Simulation summary

C13H11Br2N2Sb [Cm], -0.8% biaxial strain in the (001) plane
functional: GGA-PBEsol
remark: doubtful
directional harmonic mean hole mass ⟨1/m_h*⟩⁻¹: 5.852 m_e

Ti3Ni3PtP4 [Cm]
functional: r²SCAN
directional harmonic mean hole mass ⟨1/m_h*⟩⁻¹: 1.109 m_e